Calculated properties

UO2F2 (uranyl fluoride) (space group R-3m), free-standing 2D crystal, 3 ML
functional: HSE06+D3(BJ)
valence band maximum below the vacuum level: 10.28 eV